Computed values

## WMg3O6 in Pa-3, #205
r2SCAN results
cohesive energy with spin-orbit coupling: 5.68 eV/atom

## PtNaKH6 in P312, #149
r2SCAN results
cohesive energy with spin-orbit coupling: 2.73 eV/atom

## KMgIrH6 in P312
r2SCAN results
cohesive energy with spin-orbit coupling: 2.99 eV/atom

## WMg2CuO6 in P1, #1
r2SCAN results
cohesive energy with spin-orbit coupling: 5.44 eV/atom